1. amorphous multicomponent oxide with In, Ga and Zn cations in a mole ratio of 2:3:1, O atom (bonded to 1 In and 2 Ga; 3.19 Å from the defect) at an O vacancy (charge 0; the missing O was bonded to 1 In and 2 Ga; nearest metals Ga at 1.5 Å, In at 1.9 Å, Ga at 2.4 Å, Ga at 3.3 Å and Ga at 3.7 Å): DFT (r2SCAN) (remark: not checked against measurements; a learned potential made the glass; with the core hole its sign may differ) initial-state O 1s core-level binding energy shift relative to the O average in the defect-free film -0.48 eV, O 1s binding energy shift in the initial-state approximation, relative to the same atom without the defect -0.03 eV
2. amorphous multicomponent oxide with In, Ga and Zn cations in a mole ratio of 2:1:3, O atom (bonded to 1 In and 3 Zn; 3.17 Å from the defect) at an O vacancy holding two H (charge 0; as two H on metals; the missing O was bonded to 3 In and 1 Zn; nearest metals In at 2.0 Å, In at 2.1 Å, Zn at 2.5 Å, In at 2.6 Å and Zn at 3.2 Å): DFT (r2SCAN) (remark: not checked against measurements; a learned potential made the glass; with the core hole its sign may differ) initial-state O 1s core-level binding energy shift relative to the O average in the defect-free film -0.08 eV, O 1s binding energy shift in the initial-state approximation, relative to the same atom without the defect 0.06 eV
3. In-Ga-O in the amorphous phase (In:Ga at. ratio 1:2), O atom (bonded to 3 Ga; 2.39 Å from the defect) at interstitial H (charge -1; as H on metal; nearest metals Ga at 1.6 Å, Ga at 2.2 Å, Ga at 2.6 Å, In at 2.8 Å and Ga at 3.1 Å): DFT (r2SCAN) (remark: not checked against measurements; a learned potential made the glass; usually not the lowest form at this charge; without the cell's charged background, about 0.2 eV higher per unit of positive charge; with the core hole its sign may differ) initial-state O 1s core-level binding energy shift relative to the O average in the defect-free film -0.62 eV, O 1s binding energy shift in the initial-state approximation, relative to the same atom without the defect -0.04 eV
4. amorphous multicomponent oxide with In, Ga and Zn cations in a mole ratio of 1:2:1, O atom (bonded to 2 Ga and 1 Zn; 2.90 Å from the defect) at an O vacancy holding one H (charge -1; as H on metal; the missing O was bonded to 1 In, 1 Ga and 1 Zn; nearest metals Zn at 1.7 Å, Ga at 1.9 Å, In at 2.6 Å, Ga at 3.0 Å and Ga at 3.4 Å): DFT (r2SCAN) (remark: not checked against measurements; a learned potential made the glass; it may ionize in a larger cell; metals trap two of the electrons, and in HSE06 such forms are almost never as stable as charge +1; without the cell's charged background, about 0.2 eV higher per unit of positive charge; with the core hole its sign may differ) initial-state O 1s core-level binding energy shift relative to the O average in the defect-free film 0.04 eV, O 1s binding energy shift in the initial-state approximation, relative to the same atom without the defect -0.10 eV
5. In-Zn-O in the amorphous phase (In:Zn at. ratio 1:3), O atom (bonded to 2 In and 2 Zn; 3.88 Å from the defect) at interstitial H (charge +1; as a hydroxyl; nearest metals Zn at 2.2 Å, Zn at 2.3 Å, Zn at 2.5 Å, Zn at 2.7 Å and Zn at 2.7 Å): DFT (r2SCAN) (remark: not checked against measurements; a learned potential made the glass; without the cell's charged background, about 0.2 eV higher per unit of positive charge; with the core hole its sign may differ) initial-state O 1s core-level binding energy shift relative to the O average in the defect-free film -0.05 eV, O 1s binding energy shift in the initial-state approximation, relative to the same atom without the defect 0.01 eV
6. In-Ga-O in the amorphous phase (In:Ga at. ratio 1:5), O atom (bonded to 3 Ga; 3.96 Å from the defect) at an O vacancy holding one H (charge -1; as H on metal; the missing O was bonded to 1 In and 2 Ga; nearest metals Ga at 1.7 Å, In at 1.8 Å, Ga at 2.2 Å, Ga at 3.2 Å and Ga at 3.3 Å): DFT (r2SCAN) (remark: not checked against measurements; a learned potential made the glass; metals trap two of the electrons, and in HSE06 such forms are almost never as stable as charge +1; without the cell's charged background, about 0.2 eV higher per unit of positive charge; with the core hole its sign may differ) initial-state O 1s core-level binding energy shift relative to the O average in the defect-free film -0.65 eV, O 1s binding energy shift in the initial-state approximation, relative to the same atom without the defect -0.03 eV
7. amorphous multicomponent oxide with In, Ga and Zn cations in a mole ratio of 1:3:2, O atom (bonded to 1 In, 2 Ga and 1 Zn; to 2 Ga and 1 Zn without the defect; 3.31 Å from the defect) at an O vacancy (charge 0; the missing O was bonded to 2 Ga and 1 Zn; nearest metals Ga at 1.7 Å, Ga at 1.7 Å, Zn at 2.8 Å, Ga at 3.2 Å and Ga at 3.3 Å): DFT (r2SCAN) (remark: not checked against measurements; a learned potential made the glass; with the core hole its sign may differ) initial-state O 1s core-level binding energy shift relative to the O average in the defect-free film 0.04 eV, O 1s binding energy shift in the initial-state approximation, relative to the same atom without the defect 0.20 eV
8. Ga-Zn-O in the amorphous phase (Ga:Zn at. ratio 1:1), O atom (bonded to 1 Ga and 3 Zn; 3.62 Å from the defect) at an O vacancy holding one H (charge +1; as H on metal; the missing O was bonded to 2 Ga and 1 Zn; nearest metals Zn at 1.9 Å, Ga at 2.0 Å, Ga at 3.1 Å, Zn at 3.3 Å and Zn at 3.5 Å): DFT (r2SCAN) (remark: not checked against measurements; a learned potential made the glass; without the cell's charged background, about 0.2 eV higher per unit of positive charge; with the core hole its sign may differ) initial-state O 1s core-level binding energy shift relative to the O average in the defect-free film 0.41 eV, O 1s binding energy shift in the initial-state approximation, relative to the same atom without the defect 0.09 eV